[HSE06 on r2SCAN+rVV10 geometries] freestanding (110)-oriented rutile TiO2 (P42/mnm) film 4 cation layers thick, pristine surface (remark: not checked against measurements; these methods wrongly put other TiO2 phases below rutile): total energy minus that of the bulk rutile (P42/mnm) phase = 142.5 meV per cation